Simulation summary

Compound; Space group; Case; Method; Remark; Calculated band gap [eV]; observed
Zr2SSeTe2; R3m; -; HISS; -; 1.02; -
ScInN₂; I4̄2d, #122; on the lattice of InGaN2; GW (G0W0@r2SCAN); -; 3.17; -
SnIn; Pm3̄m, #221; -; r2SCAN+rVV10; -; 0.00; SnIn (phase not stated): band gap 0 eV (a metal, no gap)
LiC₂O₂; C2/m, #12; -1% biaxial strain in the (010) plane; mBEEF; -; 2.59; -
wulfenite (lead molybdate); I4₁/a, #88; at 9 GPa; B3LYP; -; 3.84; -
Al₄GaP₅; I4̄, #82; -; DD-RSH-CAM; -; 2.35; -
SrPbHf2O6; Imm2; -; HSE06; -; 4.62; -
W₅Nb₄; P3̄m1, #164; -; r²SCAN; -; 0.00; -
Fe₃Ti₂Y; P4/mmm, #123; -; HSE06; -; 0.00; -
ZrTa2Pd3Zn6; Imm2; -; HISS; -; 0.00; -
MgHg2S3; Cmc21; -; HSE06; -; 1.72; -
tellurium disulfide; C2, #5; +6.75% shear strain between [001] and [010]; M05-2X; -; 4.25; -
FeAlO4; P21/c; -; LDA; not the ground state; 0.00; -
VGeP; I4mm, #107; -; HSEsol; -; 0.00; -
MgSr₅S₆; C2/m, #12; +2.4% uniaxial strain along [010], other dimensions held; GGA-PBEsol; -; 2.38; -
Pb₅SnPt₆; R32, #155; -2.25% biaxial strain in the (0001) plane, other dimensions held; r²SCAN; -; 0.00; -
SrAg2PbGe; Imm2; -; HSE06; -; 0.00; -
NiIr₂Ba; R3m, #160; -; HISS; -; 0.00; -
Zn₇HgS₆Te₂; P3m1, #156; -; GW (G0W0@r2SCAN); -; 1.17; -
Y₂GeS; I4̄2d, #122; -; HSE06; -; 0.69; -
Nb₂Mg₃O₈; C2/m, #12; -4.5% uniaxial strain along [001], other dimensions held; HSE06; -; 6.15; -
TiGe; Immm; -; HSE06; -; 0.00; -
PdPt₃Si₂; C222, #21; -; HSE06; -; 0.00; -
YCd2AsO6; R3; -; HSE06; -; 3.54; -
ZrSe2; R-3m; at 2 GPa; r2SCAN+rVV10; -; 0.30; ZrSe2 (P-3m1) at ambient pressure: optical gap 1.2 eV (nominal composition, actually Se-deficient, optical measurements)
ScSH; P6̄m2, #187; -; MN15; -; 3.39; -
Ta₂TiC₃; Immm, #71; on the lattice of HfTa2C3; HSE06; -; 0.00; -
barium orthosilicate; I4/mmm, #139; -; DD-RSH-CAM; -; 5.89; -
Pt₂Pd₃Mg; P3̄m1, #164; -; HSE06; -; 0.00; -
Sb3InSe2S2Te2; Cm; on the lattice of Sb3GaSe2S2Te2; LDA; -; 0.47; -
Ti₂WHfC₄; R3m, #160; on the lattice of TaWTi2C4; HSE06; -; 0.00; -
Rh₂Pd; I4/mmm, #139; -; HSE06; -; 0.00; -